Simulation summary

Calculations on monoclinic Zr2NbNiSi4 in Pm with PBE yield an average bond length from Zr to its 8 closest atoms of 2.830 Å.